Simulation summary

* UAs (P63/mmc, no. 194): LDA (remark: without LO-TO splitting) highest-frequency Γ mode without LO–TO splitting 209 1/cm